[r2SCAN+rVV10] trigonal WAsO4 (space group P3): density ρ = 5.98 g/cc, signed distance to the hull of all other phases (positive above) = 73 meV/atom, cohesive energy = 5.65 eV per atom, density of states at the Fermi energy = 0.05 per eV per atom
[DFT-r2SCAN] tetragonal Rh5VMg2B2 (space group P4/mbm): density ρ = 8.31 g/cc, signed distance to the hull of all other phases (positive above) = 4 meV/atom, cohesive energy = 5.35 eV per atom, density of states at the Fermi energy = 0.27 per eV per atom
[DFT-r2SCAN] hexagonal GaGe3N5 (space group P63/mmc): density ρ = 5.19 g/cc, signed distance to the hull of all other phases (positive above) = 192 meV/atom, cohesive energy = 4.35 eV per atom
[r2SCAN+rVV10] hexagonal Pd4CoSb2 (space group P63cm): density ρ = 10.52 g/cc, signed distance to the hull of all other phases (positive above) = 95 meV/atom, cohesive energy = 4.35 eV per atom, density of states at the Fermi energy = 0.37 per eV per atom
[r2SCAN+rVV10] trigonal VGa2CoTe6 (space group P3m1): density ρ = 6.22 g/cc, signed distance to the hull of all other phases (positive above) = 78 meV/atom, cohesive energy = 3.41 eV per atom, density of states at the Fermi energy = 0.24 per eV per atom
[r2SCAN+rVV10] triclinic VIrBi2Te6 (space group P-1): density ρ = 8.04 g/cc, signed distance to the hull of all other phases (positive above) = 76 meV/atom, cohesive energy = 3.56 eV per atom, density of states at the Fermi energy = 0.10 per eV per atom
[r2SCAN+rVV10] tetragonal Sc2CuTe2F4 (space group I41/amd): density ρ = 4.81 g/cc, cohesive energy = 5.12 eV per atom, density of states at the Fermi energy = 0.171 per eV per atom
[DFT-r2SCAN] orthorhombic LiCs3Ge4 (space group Pnma): density ρ = 4.06 g/cc, signed distance to the hull of all other phases (positive above) = -7 meV/atom, cohesive energy = 2.73 eV per atom